At the PET-OMat-S (machine-learned potential) level, Ga$_2$Al$_2$N$_3$P in P3m1 (ε$_{biax}$ = +0.8% in the (0001) plane) (remark: without LO-TO splitting) shows a maximum zone-center phonon frequency (no LO-TO splitting) of 706 cm^-1.
According to HSE, the titanium ruthenium rhodium germanide TiRuRhGe in F$\bar{4}$3m (using the MnRuRhGe cell parameters) (remark: without LO-TO splitting) has a maximum zone-center phonon frequency (no LO-TO splitting) of 255 cm^-1.